First-principles data

a-SiO<sub>2</sub> with an OH site density of 4.1 sites/nm², reaction O-H* + Ru(cymene)(chd) → O-Ru(cymene)(chd·H)* (Ru(cymene)(chd) = (1,3-cyclohexadiene)(p-cymene)ruthenium) at a full inhibitor layer of (dimethylamino)trimethylsilane (bound by SiMe3(NMe2) + H* → SiC3H9* + C2H7N; 2.8 per nm²), supercell area of 1.45 nm²
functional: r2SCAN+rVV10
remark: not checked against measurements; a spectator ligand has slipped on or left its metal; one patch of a glass that a learned potential made; the slab has a lower form
transition-state energy (relative to the separated reactants): 2.34 eV
activation barrier (from the adsorbed state): 3.02 eV
shift of the transition-state energy by the inhibitor (inhibited less uninhibited surface, each at its best site): 2.97 eV
reaction energy (from the separated reactants to the adsorbed products): 1.38 eV